C10H11ClCuN4O (space group P-1) was studied in r2SCAN+rVV10, where its electron density of states mass equals 17 m_e, its effective density of conduction states at 300 K equals 1.7e+21 per cm³, its distance to the next conduction band of its spin equals 1.59 eV, its hole density of states mass equals 17 m_e, its effective density of valence states at 300 K equals 1.8e+21 per cm³ and its distance to the next valence band of its spin equals 0.14 eV.
hexagonal Cs2OsO3 (space group P6_3/mmc) was studied in r2SCAN+rVV10, where its electrons per atom (filled shells, Cs 5p) equals 5.9, its band centre from the valence band top (filled shells, Cs 5p) equals -8.79 eV, its electrons per atom (filled shells, Os 5d) equals 5.7, its band centre from the valence band top (filled shells, Os 5d) equals -3.77 eV, its electrons per atom (filled shells, O 2p) equals 4.9 and its band centre from the valence band top (filled shells, O 2p) equals -4.30 eV.
Within DFT-r2SCAN, monoclinic Y2ScAlO6 (space group P2_1/c) is found to have a volume of 11.2 Å³ per atom.
Within DFT-r2SCAN, hexagonal NiPdGe (space group P-62m) is found to have an electrons per atom (filled shells, Ge 4p) of 3.0 and a band centre from the Fermi level (filled shells, Ge 4p) of -4.29 eV.
Sc4GeS3 (space group I4/mmm) was studied in DFT-r2SCAN, where its elastic constant (C11) equals 232 GPa, its elastic constant (C12) equals 32.8 GPa, its elastic constant (C13) equals 32.9 GPa, its elastic constant (C33) equals 218 GPa, its elastic constant (C44) equals 51.2 GPa and its elastic constant (C66) equals 51.3 GPa.
Within DFT-r2SCAN, Sc4C2TeSe (space group P-6m2) is found to have a wavelength (dip in reflectance) of 420 nm and a reflectance (dip in reflectance) of 30 %.
orthorhombic Sr2Rh3Sn4 (space group Fmmm) was studied in DFT-r2SCAN, where its field gradient Vzz (Sr) equals 5.19 ×10²¹ V/m², its field gradient's asymmetry (Sr) equals 0.48, its quadrupole coupling size (Sr) equals 38.2 MHz, its highest NQR line (Sr) equals 6.26 MHz, its field gradient Vzz (Sn) equals -15.8 ×10²¹ V/m² and its field gradient's asymmetry (Sn) equals 0.25.
Zr2VN2 (space group C2/m) was studied in DFT-r2SCAN, where its reflectance (450 nm) equals 51 %, its reflectance (550 nm) equals 51 %, its reflectance (633 nm) equals 50 % and its reflectance (650 nm) equals 50 %.